First-principles data

Q: What does G0W0@PBEsol give for Mg2SnN (No. 194) (start: PBEsol)?
A: The τe at 2 eV (G₀W₀, PBEsol starting point) is 8.8 fs, the electron inelastic mean free path at 2 eV (G0W0 on top of PBEsol) is 12.7 nm, the G0W0/PBEsol hot-hole lifetime at 2 eV is 4.8 fs, the hot-hole inelastic scattering length at 2 eV by G0W0 starting from PBEsol is 2.6 nm and the electron inelastic mean free path at 5 eV (G0W0 on top of PBEsol) is 2.2 nm.

Q: What does G0W0@PBEsol give for Fe2CoNi (No. 47)?
A: The τe at 2 eV (G₀W₀, PBEsol starting point) is 2.2 fs, the electron inelastic mean free path at 2 eV (G0W0 on top of PBEsol) is 1.5 nm, the electron inelastic mean free path at 5 eV (G0W0 on top of PBEsol) is 1.2 nm, the G0W0/PBEsol hot-hole lifetime at 2 eV is 3.2 fs, the hot-hole inelastic scattering length at 2 eV by G0W0 starting from PBEsol is 0.5 nm and the IMFP of majority-spin electrons relative to minority-spin electrons at 2 eV (single-shot GW, PBEsol orbitals) is 19.1.

Q: What does G0W0@PBEsol give for Fe2Co (Cmcm) (start: PBEsol)?
A: The τe at 2 eV (G₀W₀, PBEsol starting point) is 3.5 fs, the electron inelastic mean free path at 2 eV (G0W0 on top of PBEsol) is 1.2 nm, the G0W0/PBEsol hot-hole lifetime at 2 eV is 5.3 fs, the hot-hole inelastic scattering length at 2 eV by G0W0 starting from PBEsol is 0.9 nm, the electron inelastic mean free path at 5 eV (G0W0 on top of PBEsol) is 1.1 nm and the IMFP of majority-spin electrons relative to minority-spin electrons at 2 eV (single-shot GW, PBEsol orbitals) is 23.7.

Task: estimate the G0W0@PBEsol result for NiAs-type scandium monotelluride (No. 194) (start: PBEsol).
Answer: τe at 2 eV (G₀W₀, PBEsol starting point) 1.6 fs, electron inelastic mean free path at 2 eV (G0W0 on top of PBEsol) 0.4 nm, G0W0/PBEsol hot-hole lifetime at 2 eV 12.2 fs, hot-hole inelastic scattering length at 2 eV by G0W0 starting from PBEsol 6.0 nm and electron inelastic mean free path at 5 eV (G0W0 on top of PBEsol) 0.7 nm

Task: estimate the G0W0@PBEsol result for Mn2Fe3Rh3 (No. 115) (start: PBEsol).
Answer: τe at 2 eV (G₀W₀, PBEsol starting point) 2.9 fs, electron inelastic mean free path at 2 eV (G0W0 on top of PBEsol) 0.7 nm, G0W0/PBEsol hot-hole lifetime at 2 eV 3.2 fs, hot-hole inelastic scattering length at 2 eV by G0W0 starting from PBEsol 0.7 nm, electron inelastic mean free path at 5 eV (G0W0 on top of PBEsol) 1.1 nm and IMFP of majority-spin electrons relative to minority-spin electrons at 2 eV (single-shot GW, PBEsol orbitals) 29.8

Q: What does G0W0@PBEsol give for Sn4Sb3 (No. 166) (start: PBEsol)?
A: The τe at 2 eV (G₀W₀, PBEsol starting point) is 10.3 fs, the electron inelastic mean free path at 2 eV (G0W0 on top of PBEsol) is 14.3 nm, the G0W0/PBEsol hot-hole lifetime at 2 eV is 7.6 fs, the hot-hole inelastic scattering length at 2 eV by G0W0 starting from PBEsol is 6.6 nm and the electron inelastic mean free path at 5 eV (G0W0 on top of PBEsol) is 2.4 nm.

Q: What does G0W0@PBEsol give for Fe2CoRu (No. 225)?
A: The τe at 2 eV (G₀W₀, PBEsol starting point) is 3.0 fs, the electron inelastic mean free path at 2 eV (G0W0 on top of PBEsol) is 1.4 nm, the electron inelastic mean free path at 5 eV (G0W0 on top of PBEsol) is 1.2 nm, the G0W0/PBEsol hot-hole lifetime at 2 eV is 4.5 fs, the hot-hole inelastic scattering length at 2 eV by G0W0 starting from PBEsol is 0.7 nm and the IMFP of majority-spin electrons relative to minority-spin electrons at 2 eV (single-shot GW, PBEsol orbitals) is 17.3.